crystal	symmetry	system	theory	remark	result
monoclinic HfO₂	-	N_{O}-Nb_{Hf} associate, charge -1, spin 1/2, on the O site with 4 Hf at a mean 2.20 Å, about C1 symmetry, nucleus: O with 2 Hf at 2.03 to 2.12 Å and 1 Nb at 2.10 Å, 2.1 Å from the atom with the most spin	DD-PBE0 on HSE06 geometries	-	isotropic ¹⁷O HFCC 3.62 MHz; ¹⁷O anisotropic HFCC A_aniso (A∥ = A_iso + 2A_aniso) -2.91 MHz; N↑ − N↓ in the atom's Voronoi cell 0.030 electrons
alpha-Al2O3	R-3c	Hf on Al's site next to a vacancy of O, charge 0, spin 1/2, about C1 symmetry, nucleus: O with 3 Al at 1.83 to 1.96 Å and 1 Hf at 2.14 Å, 2.14 Å from the atom with the most spin	r2SCAN on HSE06 geometries	in a test radical the isotropic part was over 25% off the all-electron value	isotropic ¹⁷O HFCC -18.6 MHz; ¹⁷O anisotropic HFCC A_aniso (A∥ = A_iso + 2A_aniso) -6.22 MHz